First-principles data

| compound | case | functional | remark | result |
|---|---|---|---|---|
| an isolated pair of neutral Zn atoms | lowest electronic state found, relative to the separate atoms | scalar-relativistic MP2 | not checked against measurements | V(r = 0.7 Å) 457.0 eV; V(r = 0.8 Å) 273.0 eV; V(r = 1 Å) 102.3 eV; V(r = 1.1 Å) 62.76 eV; V(r = 1.2 Å) 39.51 eV; V(r = 1.3 Å) 25.56 eV |
| amorphous In-Zn oxide (In:Zn = 1:1) | In atom (bonded to 5 O; 2.87 Å from the defect) at interstitial H (charge -1; as H on metal; nearest metals In at 2.0 Å, In at 2.0 Å, Zn at 2.8 Å, In at 2.9 Å and In at 3.8 Å) | HSE06 on r2SCAN geometries | such values missed their lab check, which had only other elements; a learned potential made the glass; usually not the lowest form at this charge | ¹¹⁵In NMR quadrupolar coupling parameter C_Q -150 MHz |